First-principles data

With LAK on r2SCAN geometries, we obtain for ZnTe (F-43m) with Cl on 1.56% of the Te sites (2.8×10²⁰ cm⁻³) (periodic array of neutral dopants, at the undoped r2SCAN+rVV10 lattice, no spin-orbit coupling) (remark: the same calculation in HSE06 missed its lab check; the band is ill-defined at some k-points; the sampled k-points may miss some valleys) an optical effective mass of the electrons of 0.237 m_e and a unscreened plasma energy of 1.27 eV.